First-principles data

Within HSE06 with a spin-orbit shift, a bilayer with ZrNI on top of BiTeI (remark: unreliable, as it has next to no gap) is found to have a calculated band gap Eg of BiTeI of 0.974 eV and a calculated band gap Eg of ZrNI of 1.168 eV.

a bilayer with PtSe₂ on top of BiTeI was studied in HSE06 with a spin-orbit shift, where its calculated band gap Eg of BiTeI equals 0.974 eV and its calculated band gap Eg of PtSe₂ equals 1.741 eV.

a bilayer with SnS₂ on top of PbI₂ was studied in HSE06 with a spin-orbit shift, where its calculated band gap Eg of PbI₂ equals 2.450 eV and its calculated band gap Eg of SnS₂ equals 2.457 eV.

a bilayer with Bi₂Te₃ on top of BiTeCl was studied in HSE06 with a spin-orbit shift (remark: unreliable, as it has next to no gap), where its calculated band gap Eg of BiTeCl equals 1.337 eV and its calculated band gap Eg of Bi₂Te₃ equals 0.439 eV.

BiTeI on InSe was studied in HSE06 with a spin-orbit shift, where its calculated band gap Eg of InSe equals 2.388 eV and its calculated band gap Eg of BiTeI equals 0.974 eV.

a bilayer with WTeSe on top of BiTeI was studied in HSE06 with a spin-orbit shift (remark: unreliable, as it has next to no gap), where its calculated band gap Eg of BiTeI equals 0.974 eV and its calculated band gap Eg of WTeSe equals 1.493 eV.

a bilayer with GeBi₂Te₄ on top of BiTeCl was studied in HSE06 with a spin-orbit shift (remark: unreliable, as it has next to no gap), where its calculated band gap Eg of BiTeCl equals 1.337 eV and its calculated band gap Eg of GeBi₂Te₄ equals 0.532 eV.

Within HSE06 with a spin-orbit shift, a bilayer with In2Se3-tet on top of PbBi₂Te₄ is found to have a calculated band gap Eg of PbBi₂Te₄ of 0.449 eV and a calculated band gap Eg of In₂Se₃-tet of 1.504 eV.

a bilayer with PbI₂ on top of MoSe₂ was studied in HSE06 with a spin-orbit shift, where its calculated band gap Eg of MoSe₂ equals 1.795 eV and its calculated band gap Eg of PbI₂ equals 2.450 eV.

MoTe2 on BiTeI was studied in HSE06 with a spin-orbit shift (remark: unreliable, as it has next to no gap), where its calculated band gap Eg of BiTeI equals 0.974 eV and its calculated band gap Eg of MoTe₂ equals 1.367 eV.

a bilayer with In2Se3-up on top of BiTeI was studied in HSE06 with a spin-orbit shift, where its calculated band gap Eg of BiTeI equals 0.974 eV and its calculated band gap Eg of In₂Se₃-up equals 1.504 eV.

Within HSE06 with a spin-orbit shift, BiI3 on InSe is found to have a calculated band gap Eg of InSe of 2.388 eV and a calculated band gap Eg of BiI₃ of 2.035 eV.

WS2 on PbI2 was studied in HSE06 with a spin-orbit shift, where its calculated band gap Eg of PbI₂ equals 2.450 eV and its calculated band gap Eg of WS₂ equals 2.044 eV.